First-principles data

## first transition state in the aqueous oxidation of the Ge-Si bond of GeH(OH)2-SiH3 (a cluster model of SiGe) by H2O2 with HCl, 3 further explicit waters, etchant at 1 mol/L, its parts already together, multistep oxidation; at this point: Si-O forms and 2 H transfers
B3LYP-D4/C-PCM results
r(Ge–Si_leaving): 2.570 angstrom
imaginary frequency (absolute value): 435 1/cm